Computed values

According to DFT-HSE06, SmNaO2 [Fd-3m, No. 227] has a calculated density of 5.72 g/cc and a formation energy with respect to competing phases of 36 meV/atom. At the DFT-r2SCAN level, SnNi2Sr5 [I4/mcm, No. 140] shows a calculated density of 4.29 g/cc, an E_coh of 2.90 eV/atom and an electronic density of states at the Fermi level N(E_F) of 0.56 per eV per atom.